Calculations on trigonal Co2Ga3 [P-3m1] with r²SCAN yield a mean atomic volume of 13.5 Å^3/atom. With r²SCAN, we obtain for AgCu2Sc3S6 [P31m] a mean atomic volume of 19.1 Å^3/atom.